Computed values

crystal, symmetry, system, method, remark, result
zinc(II) oxide, -, "Cu_{Zn}–V_{O}, charge 0, spin 1/2, about Cs symmetry, nucleus: Zn with 3 O at 2.00 to 2.01 Å, 2.99 Å from the atom with the most spin", r²SCAN on HSE06 geometries, this charge is never the stable one, quadrupole coupling constant of ⁶⁷Zn 7.36 MHz; Voronoi spin population of the atom 0.023 electrons
gallium(III) arsenide, -, "Zn_{Ga}–V_{As}, charge +1, spin 1/2, about Cs symmetry, nucleus: Zn with 3 As at 2.39 Å, part of the defect, 4.26 Å from the atom with the most spin", DFT-HSE06, this charge is never the stable one; the isotropic part lacks core polarization, ⁶⁷Zn Fermi contact parameter a 1.08 MHz; axial hyperfine parameter b(⁶⁷Zn) (where A∥ = a + 2b) 0.94 MHz
polar orthorhombic (Pca21) ZrO2 with Ba on 6.25% of the cation sites and Ta on 12.5% of the cation sites, -, "stress-free, one quasi-random Zr26Ta4Ba2O64 cell, uniform polarization reversal with oxygen crossing the cation planes, through Pbcm", DFT (LDA), the same calculation in r2SCAN+rVV10 missed its lab check; real films switch at far lower fields, "intrinsic coercive field for forward switching, from the steepest slope of the energy path 14.1 MV/cm; intrinsic coercive field from max. dE/dP along the path, backward switching 15.7 MV/cm"
regular Si atom (as a self-trapping site) near the interface of SiO2 on the polar faces of 4H-SiC, -, "1.4 Å inside the a-SiO2 layer, measured from interface 1 with the Si-face (0001) of 4H-SiC, site bonded to 4 O atoms", DFT-r2SCAN, one site in one model; shallow levels aren't counted, stable charge state across the 4H-SiC band gap 0.00 e
α-cristobalite SiO2(101) slab with single (Q3) silanols at a coverage of 4.9 nm⁻², -, "Cl atom (in ClH3NSi; bonded to Si) of the adsorbed product of the step O-SiHCl2* + NH3 → O-SiHCl(NH2)* + HCl (earlier: SiHCl3 binds at O-H and loses Cl as HCl), surface concentration Γ = 0.61 nm⁻²", r²SCAN ΔSCF on r²SCAN+rVV10 geometries, "its lab check passed, but had no case like this; the product may have lower forms", "Cl 2p3/2 BE (vs. E_vac of the adsorbate-free surface, one-point calibration to experiment) 206.00 eV"
surface reaction H2O2_ads → OOH_ads + H_ads on Rh(111) with 6.0 × 10¹⁴ cm⁻² of preadsorbed Cl, -, surface cell area 1.01 nm², r²SCAN+rVV10//rev-vdW-DF2, the same calculation in rev-vdW-DF2 missed its lab check on clean surfaces' barriers; an adsorbed state may be short-lived; the slab's lower magnetic state isn't used, forward activation barrier from the adsorbed reactant 0.80 eV; reverse activation barrier from the separately adsorbed products 0.41 eV
MgZnO2 (Pmc2₁) with 12.5% Sn substitution for Zn (2.6×10²¹ cm⁻³), -, "ordered alloy, periodically repeated neutral dopants, lattice constants fixed at the undoped r2SCAN values, no SOC", TASK on r²SCAN geometries, not checked against measurements; the host is distorted throughout the cell, "mean position of the Sn p level within the conduction band, referenced to E_v 6.16 eV; bottom of the Sn p level in the conduction band (above the valence band edge) 5.33 eV; top of the Sn p-like level in the CB relative to the VBM 8.02 eV; filling of the Sn p level in the conduction band 0.0 %; share on Sn of the Sn p level in the conduction band 34 %"
formation of CH3N(CH2)NH2* and H* from (CH3)2NNH2* on the Ru(0001) slab with Cp preadsorbed at a surface density of 1.9 nm⁻², -, surface cell area 1.59 nm², r²SCAN+rVV10//rev-vdW-DF2, the same calculation in rev-vdW-DF2 missed its lab check on clean surfaces' barriers; any barrier to entering the layer is left out, E_TS − E(gas-phase reactant) -0.82 eV
"decomposition CH2CCH* → CH2C* + CH* on MoSi2(110) (tetragonal, Mo/Si-terminated)", -, -, optB88-vdW//rev-vdW-DF2, not checked against measurements, "energy change of the surface reaction, each species adsorbed on its own -0.87 eV"
reaction Al(CH3CH(CH2)CH3)(Cp)* → Al(CH3CH(CH2)CH3)* + (Cp)* on Al/Cu-terminated η2-CuAl(001) (axes b < c < a), -, -, harmonic transition-state theory on optB88-vdW//rev-vdW-DF2, the same calculation in rev-vdW-DF2 missed its lab check on barriers, "log10 of the rate constant of the forward reaction in s⁻¹ at 200 °C 12.0; log10 of the rate constant of the forward reaction in s⁻¹ at 300 °C 11.8; log10 of the rate constant of the forward reaction in s⁻¹ at 400 °C 11.7; log₁₀(k_−1/s⁻¹), reverse step, per site with θ = 1 for each reacting adsorbate, T = 300 °C 7.6"
scandium trialuminide, "Pm-3m, no. 221", "random substitution of aluminum by nickel, 12.0 defects per 100 lattice sites, i.e. 16% of the Al sublattice, static lattice, directionally averaged", PBEsol + Kubo-Greenwood, -, residual (zero-temperature) resistivity 89.3 uOhm cm; residual resistivity per unit defect concentration 7.4 μΩ cm per % of sites
"diamond(100)-(2×1), with one H on each dimer atom", -, "etch step (*C)2(*CH)CH + NF2(g) → (*C)2(*CH)C• + NHF2(g) (NF2• taking H), 1.01 nm² surface cell", HSE06-D3(BJ)//r²SCAN+rVV10 with a CCSD(T) cluster correction, not checked against measurements; the product is barely a minimum, relative energy of the adsorbed product state (separated reactants = 0) 1.02 eV; desorption energy E_des of the volatile product 0.32 eV